Simulation summary

CaHfO in Cm / DFT-r2SCAN / volumetric mass density: 7.77 g/cm3 / formation energy with respect to competing phases: 49 meV per atom / cohesive energy: 5.86 eV per atom / Fermi-level density of states: 0.27 per eV per atom